DFT results

Crystal & Symmetry & Theory & Theoretical VBM–CBM gap [eV] \\
\hline
Li$_3$Y$_3$ZrO$_8$ & #21 & r²SCAN & 4.90 \\